{"compound": "In and Gd co-doped wurtzite AlN (4.17% and 4.17% of cation sites, respectively)", "system": "zero pressure, one Al44In2Gd2N48 SQS, single-domain state", "method": "r²SCAN+rVV10", "remark": "not checked against measurements", "C11 [GPa]": 368, "C12 [GPa]": 139, "C13 [GPa]": 111, "C33 [GPa]": 353, "C44 [GPa]": 109}